[r²SCAN] zinc-blende Al0.67Sc0.33N doped with 12.5% Ca on the cation sublattice and compensated by 4.17% vacancies on the N sublattice, σ = 0, single SQS configuration, Al26Sc16Ca6N46 (remark: not checked against measurements): ΔE vs. wurtzite (B4) = 151.1 meV per formula unit